Calculations on InGa4AlN6 in P3m1 (-3% uniaxial strain along [0001]) with MS2 yield an orientationally averaged effective hole mass (harmonic average) of 0.648 m0. With GGA-PBEsol, we obtain for ZnHfO3 in R3c, no. 161 an orientationally averaged effective hole mass (harmonic average) of 2.734 m0. With r2SCAN meta-GGA, we obtain for beta-NaS an orientationally averaged effective hole mass (harmonic average) of 1.021 m0. Calculations on SnGeO3 in C2/c, no. 15 with GGA-PBEsol yield an orientationally averaged effective hole mass (harmonic average) of 1.187 m0.